Simulation summary

Crystal & Symmetry & Case & Method & Result \\
\hline
HfV$_3$O$_9$ & Cmc2$_1$, No. 36 & - & r2SCAN+U & volumetric mass density 4.40 g/cm³; energy relative to the most stable decomposition products 57 meV atom⁻¹ \\
Ba$_2$PbTiO$_6$ & Fm$\bar{3}$m, No. 225 & - & r²SCAN & conduction-band density of states effective mass 0.78 m_e; DOS effective mass m$_d$* for holes 6.79 m_e; smallest splitting between the lowest and next conduction bands near the conduction band minimum 1.58 eV; m*$_e$ along the lightest axis 0.38 m_e; m*$_e$ along the heaviest axis 0.38 m_e; energy separation between the CBM and the opposite-spin conduction band edge 0.00 eV \\
MgGeTeO$_6$ & P4$_2$nm, No. 102 & - & Slack's formula on r2SCAN's elastic constants & phonon thermal conductivity at T = 300 K (Slack model) 16.7 W m⁻¹ K⁻¹ \\
Nb$_4$BAs$_3$ & P6$_3$/mmc, No. 194 & (11$\bar{2}$2) slab & GGA-PBEsol & electron work function 4.1 eV \\